Calculated properties

formula, symmetry, case, functional, result
sapphire (Al₂O₃), -, Si–Ti defect pair (Si_Al–Ti_Al), DFT (r2SCAN), E(d = 3.85 Å) − E(nearest pair) for q = +2 (lowest found) 0.01 eV
wurtzite GaN, P63mc, C on Ga's site next to Sn on Ga's site, DFT (r2SCAN), E(d = 4.5 Å) − E(nearest pair) for q = +2 (lowest found) -0.03 eV